Ca3GaAsO3 in P63/mmc
functional: DFT-PBEsol
remark: without LO-TO splitting
highest optical phonon frequency at Γ: 834 cm-1

K2NaLiSSe in Pmm2, +1% biaxial strain in the (100) plane, other dimensions held
functional: r2SCAN+D3(BJ)
lowest q = 0 optical phonon frequency ν_opt (minus sign if imaginary): 78.32 cm-1
average high-frequency dielectric constant: 3.463
directionally averaged long-wavelength refractive index: 1.861